Computed values

We ran PBEsol on rescaled r2SCAN geometries on a free-standing 0.47 nm thick (110) film of tantalum(IV) carbide (Fm-3m) (3 atomic layers, 300 K, current along [1-10]) (remark: not checked against measurements) and found that its ballistic conductance per width G/W at -0.2 eV relative to the Fermi level is 6.63 G₀/nm, its ballistic conductance per width G/W at -0.1 eV relative to the Fermi level is 6.75 G₀/nm, its ballistic conductance per width G/W at +0.1 eV relative to the Fermi level is 5.85 G₀/nm and its ballistic conductance per width G/W at +0.2 eV relative to the Fermi level is 6.26 G₀/nm. We ran PBEsol + non-self-consistent spin-orbit coupling on rescaled r2SCAN geometries on a free-standing 1.44 nm thick (110) film of ruthenium monosilicide (Pm-3m) (7 atomic layers, 300 K, current along [1-10]) (remark: not checked against measurements) and found that its ballistic conductance per width G/W at -0.2 eV relative to the Fermi level is 9.73 G₀/nm, its ballistic conductance per width G/W at -0.1 eV relative to the Fermi level is 8.90 G₀/nm, its ballistic conductance per width G/W at +0.1 eV relative to the Fermi level is 7.24 G₀/nm and its ballistic conductance per width G/W at +0.2 eV relative to the Fermi level is 6.84 G₀/nm. When a free-standing 1.25 nm thick (0001) film of dipalladium silicide (P-62m) (7 atomic layers, both faces Pd/Si-terminated and cut 1.75 Å above the next Pd/Si layer, 300 K, current along [1-100]) is calculated with PBEsol + non-self-consistent spin-orbit coupling on rescaled r2SCAN geometries (remark: not checked against measurements), the ballistic conductance normalised to width is 4.08 G₀/nm, the G_ballistic/A is 0.256 ×10¹⁵ S/m², the area-normalized ballistic conductance relative to bulk is 0.746 and the (σ/τ)/(σ/τ)_bulk at equal constant τ is 0.864. When a free-standing 0.37 nm thick (010) film of dinickel silicide (Pnma) (2 atomic layers, 300 K, current along [100]) is calculated with RPBE on rescaled r2SCAN geometries (remark: not checked against measurements), the ballistic conductance per width G/W at -0.2 eV relative to the Fermi level is 5.52 G₀/nm, the ballistic conductance per width G/W at -0.1 eV relative to the Fermi level is 6.25 G₀/nm, the ballistic conductance per width G/W at +0.1 eV relative to the Fermi level is 6.84 G₀/nm and the ballistic conductance per width G/W at +0.2 eV relative to the Fermi level is 5.55 G₀/nm. We ran r2SCAN meta-GGA on a free-standing 3.02 nm thick (0001) film of molybdenum monophosphide (P-6m2) (19 atomic layers, both faces Mo-terminated, with 5.5 N atoms/nm² adsorbed in an ordered layer on the top face, 300 K, current along [1-100]) (remark: not checked against measurements) and found that its ballistic conductance per width G/W at -0.2 eV relative to the Fermi level is 19.3 G₀/nm, its ballistic conductance per width G/W at -0.1 eV relative to the Fermi level is 20.2 G₀/nm, its ballistic conductance per width G/W at +0.1 eV relative to the Fermi level is 18.8 G₀/nm and its ballistic conductance per width G/W at +0.2 eV relative to the Fermi level is 18.1 G₀/nm. We ran r2SCAN meta-GGA on a free-standing 0.85 nm thick (110) film of gold dialuminide (Fm-3m) (4 atomic layers, 300 K, current along [001]) (remark: not checked against measurements) and found that its ballistic conductance per width G/W at -0.2 eV relative to the Fermi level is 8.22 G₀/nm, its ballistic conductance per width G/W at -0.1 eV relative to the Fermi level is 7.38 G₀/nm, its ballistic conductance per width G/W at +0.1 eV relative to the Fermi level is 7.94 G₀/nm and its ballistic conductance per width G/W at +0.2 eV relative to the Fermi level is 7.54 G₀/nm. When a free-standing 1.06 nm thick (100) film of titanium(III) nitride (Fm-3m) (5 atomic layers, with 5.6 Cl atoms/nm² adsorbed in an ordered layer on the top face, 300 K, current along [011]) is calculated with r2SCAN meta-GGA (remark: not checked against measurements), the ballistic conductance normalised to width is 15.5 G₀/nm, the G_ballistic/A is 1.13 ×10¹⁵ S/m², the area-normalized ballistic conductance relative to bulk is 0.901, the (σ/τ)/(σ/τ)_bulk at equal constant τ is 0.788 and the fraction of the adsorbate-free film's ballistic conductance along the same lattice direction is 0.885. We ran PBEsol on rescaled r2SCAN geometries on a free-standing 0.61 nm thick (112) film of diplatinum silicide (I4/mmm) (3 atomic layers, 300 K, current along [1-10]) (remark: not checked against measurements) and found that its ballistic conductance normalised to width is 2.31 G₀/nm, its G_ballistic/A is 0.294 ×10¹⁵ S/m², its area-normalized ballistic conductance relative to bulk is 0.543 and its (σ/τ)/(σ/τ)_bulk at equal constant τ is 0.295. We ran PBEsol on rescaled r2SCAN geometries on a free-standing 1.19 nm thick (101) film of MoSi2 (I4/mmm) (12 atomic layers, both faces Si-terminated and cut 0.99 Å above the next Mo layer, with 7.4 Cl atoms/nm² adsorbed in an ordered layer on the top face, 300 K, current along [010]) (remark: not checked against measurements; the adsorbed atoms are so close that they probably repel and overlap) and found that its ballistic conductance normalised to width is 4.45 G₀/nm, its G_ballistic/A is 0.292 ×10¹⁵ S/m², its area-normalized ballistic conductance relative to bulk is 2.48, its (σ/τ)/(σ/τ)_bulk at equal constant τ is 1.76 and its fraction of the adsorbate-free film's ballistic conductance along the same lattice direction is 0.588. We ran r2SCAN meta-GGA on a free-standing 4.12 nm thick (001) film of niobium monoarsenide (I41md) (28 atomic layers, unlike faces with the top one Nb-terminated, 300 K, current along the less conductive in-plane <100> axis) (remark: not checked against measurements; magnetic here, unlike the bulk, perhaps spuriously; very sensitive to the Fermi level) and found that its ballistic conductance normalised to width is 7.08 G₀/nm, its G_ballistic/A is 0.133 ×10¹⁵ S/m², its area-normalized ballistic conductance relative to bulk is 2.64, its (σ/τ)/(σ/τ)_bulk at equal constant τ is 2.14 and its percentage of ballistic conductance carried by majority-spin electrons is 50 %. We ran r2SCAN meta-GGA on a free-standing 3.15 nm thick (100) film of OsAl intermetallic (Pm-3m) (21 atomic layers, both faces Al-terminated, 300 K, current along [011]) (remark: not checked against measurements) and found that its ballistic conductance normalised to width is 47.0 G₀/nm, its G_ballistic/A is 1.16 ×10¹⁵ S/m², its area-normalized ballistic conductance relative to bulk is 0.851 and its (σ/τ)/(σ/τ)_bulk at equal constant τ is 0.808. We ran r2SCAN meta-GGA on a free-standing 3.11 nm thick (110) film of copper dialuminide (I4/mcm) (29 atomic layers, both faces Al-terminated and cut 1.35 Å above the next Al layer, with 4.9 O atoms/nm² adsorbed in an ordered layer on the top face, 300 K, current along [1-1-1]) (remark: not checked against measurements) and found that its ballistic conductance per width G/W at -0.2 eV relative to the Fermi level is 23.6 G₀/nm, its ballistic conductance per width G/W at -0.1 eV relative to the Fermi level is 24.7 G₀/nm, its ballistic conductance per width G/W at +0.1 eV relative to the Fermi level is 24.3 G₀/nm and its ballistic conductance per width G/W at +0.2 eV relative to the Fermi level is 25.1 G₀/nm. We ran RPBE on rescaled r2SCAN geometries on a free-standing 0.65 nm thick (110) film of Ru2Al3 intermetallic (I4/mmm) (3 atomic layers, 300 K, current along [1-1-1]) (remark: not checked against measurements) and found that its ballistic conductance per width G/W at -0.2 eV relative to the Fermi level is 3.89 G₀/nm, its ballistic conductance per width G/W at -0.1 eV relative to the Fermi level is 4.33 G₀/nm, its ballistic conductance per width G/W at +0.1 eV relative to the Fermi level is 4.31 G₀/nm and its ballistic conductance per width G/W at +0.2 eV relative to the Fermi level is 4.31 G₀/nm. We ran r2SCAN meta-GGA on a free-standing 0.67 nm thick (100) film of niobium monophosphide (I41md) (4 atomic layers, with 2.6 Cl atoms/nm² adsorbed in an ordered layer on the top face, 300 K, current along [001]) (remark: not checked against measurements) and found that its ballistic conductance normalised to width is 1.92 G₀/nm, its G_ballistic/A is 0.222 ×10¹⁵ S/m², its area-normalized ballistic conductance relative to bulk is 8.79, its (σ/τ)/(σ/τ)_bulk at equal constant τ is 6.80 and its fraction of the adsorbate-free film's ballistic conductance along the same lattice direction is 0.805. We ran PBEsol on rescaled r2SCAN geometries on a free-standing 2.25 nm thick (010) film of titanium disilicide (Cmcm) (16 atomic layers, both faces Si-terminated and cut 1.99 Å above the next Ti layer, 300 K, current along [001]) (remark: not checked against measurements) and found that its ballistic conductance per width G/W at -0.2 eV relative to the Fermi level is 14.5 G₀/nm, its ballistic conductance per width G/W at -0.1 eV relative to the Fermi level is 13.6 G₀/nm, its ballistic conductance per width G/W at +0.1 eV relative to the Fermi level is 13.2 G₀/nm and its ballistic conductance per width G/W at +0.2 eV relative to the Fermi level is 12.9 G₀/nm. We ran PBEsol + non-self-consistent spin-orbit coupling on rescaled r2SCAN geometries on a free-standing 2.85 nm thick (001) film of tantalum monophosphide (I41md) (20 atomic layers, unlike faces with the top one Ta-terminated, 300 K, current along the less conductive in-plane <100> axis) (remark: not checked against measurements; functionals differ widely on its moments) and found that its ballistic conductance per width G/W at -0.2 eV relative to the Fermi level is 12.6 G₀/nm, its ballistic conductance per width G/W at -0.1 eV relative to the Fermi level is 10.5 G₀/nm, its ballistic conductance per width G/W at +0.1 eV relative to the Fermi level is 7.31 G₀/nm and its ballistic conductance per width G/W at +0.2 eV relative to the Fermi level is 6.08 G₀/nm.